Simulation summary

Crystal, Space group, Functional, Result
SrNi2Pt3, P6/mmm, r²SCAN, mean-field critical temperature 126 K; Weiss temperature -82 K; fastest spin-wave speed 49 km s⁻¹
RbKCoCl4, P2_1/m, r2SCAN+U+rVV10, mean-field critical temperature 2.9 K